{"compound": "gas-phase dissociative ionization e⁻ + BH2(OEt) → BH2 + OEt⁺ (rearranged) + 2 e⁻", "method": "CCSD(T)//ωB97X-D3(BJ)", "remark": "not checked against measurements", "Eth (thermochemical, 0 K) [eV]": 12.34}
{"compound": "the gas-phase dissociative electron attachment e⁻ + BCl(PH3) → B(PH3) + Cl⁻", "method": "B2GP-PLYP-D3(BJ)//ωB97X-D3(BJ)", "remark": "not checked against measurements; a ground state's spin is unsure; the neutral has a lower form", "Eth (thermochemical, 0 K) [eV]": 1.26}
{"compound": "NH2⁻ + MoCl fragmentation channel in DEA to gaseous MoCl(NH2)", "method": "CCSD(T)//ωB97X-D3(BJ)", "remark": "not checked against measurements", "Eth (thermochemical, 0 K) [eV]": 2.72}
{"compound": "gas-phase dissociative ionization e⁻ + Sb(vinyl)3 → Sb(vinyl)2⁺ + C2H3 + 2 e⁻", "method": "r²SCAN-D4//ωB97X-D3(BJ)", "remark": "not checked against measurements", "Eth (thermochemical, 0 K) [eV]": 9.67}